We ran TPSS on scandia (space group No. 148) (remark: doubtful: it includes the strain energy of another functional's geometry) and found that its energy relative to the C2/m phase is 6.59 meV/atom.
When CuS (space group P63mc) is calculated with PET-MAD-S 1.6 (machine-learned potential), the energy relative to the C2/m phase is -66.24 meV/atom.
We ran HSE06+D3(BJ) on SbSe2 (space group Pa-3) (remark: doubtful: it includes the strain energy of another functional's geometry) and found that its energy relative to the C2/m phase is 272.1 meV/atom.
When low-temperature monoclinic barium bismuthate (space group No. 14) is calculated with MACE-MPA-0 (machine-learned potential), the energy relative to the C2/m phase is -1.09 meV/atom.